Simulation summary

Within r2SCAN+SOC, monoclinic WMoV4Ti2Si4 (Cm) (remark: doubtful: it includes the strain energy of another functional's geometry) is found to have an E_mix (ref. TiV2WSi2 and TiV2MoSi2, both Amm2) of 0.166 meV atom⁻¹.